Computed values

## reaction CO* → C* + O* on Al/Co-terminated CoAl(110) precovered with 6.6 AlCl per nm², 0.91 nm² of surface per periodic cell
rev-vdW-DF2 results
dTS(C-O), breaking bond: 1.78 angstrom
magnitude of the imaginary frequency at the transition state in the rigid-slab approximation: 429 1/cm
q_ads(TS), net Bader charge: -2.21 e
ZPE difference between transition state and initial state: -0.06 eV

## breakdown of CH3OH* into CH3* and OH* on an Mo(321) surface carrying a preadsorbed F layer of 10.8 atoms per nm², 1.11 nm² of surface per periodic cell
rev-vdW-DF2 results
remark: a structure isn't fully relaxed
dTS(C-O), breaking bond: 2.51 angstrom
magnitude of the imaginary frequency at the transition state in the rigid-slab approximation: 327 1/cm
q_ads(TS), net Bader charge: -0.46 e
ZPE difference between transition state and initial state: -0.24 eV